LaPd3Te4 [Pm-3n] by r²SCAN -> density 7.43 g/cm³, energy above competing phases 98 meV/atom, cohesive energy 3.92 eV/atom, states at Fermi level 0.37 per eV per atom
SnGaLa [No. 156] by r2SCAN+rVV10 -> density 6.79 g/cm³, energy above competing phases -21 meV/atom, cohesive energy 4.41 eV/atom, states at Fermi level 0.04 per eV per atom
BaMgO2 [P3121] by r²SCAN -> density 4.74 g/cm³, energy above competing phases 56 meV/atom, cohesive energy 5.17 eV/atom
α-V₂Cu₃O₈ [No. 2] by r2SCAN+U -> density 4.49 g/cm³, energy above competing phases 7 meV/atom; vs experiment: density 4.5 g/cm³ (mcbirneyite, calculated from X-ray cell)